{"formula": "cinnabar (HgS)", "sg": "P3221", "case": "at 1.5 GPa", "xc": "PBEsol+D3(BJ)", "directional harmonic mean hole mass ⟨1/mh*⟩⁻¹ [mₑ]": 1.074}
{"formula": "BaSiF₆", "sg": "R3̄", "case": "at the lattice parameters of SrSiF₆", "xc": "DFT (LDA)", "remark": "doubtful", "directional harmonic mean hole mass ⟨1/mh*⟩⁻¹ [mₑ]": 2.161}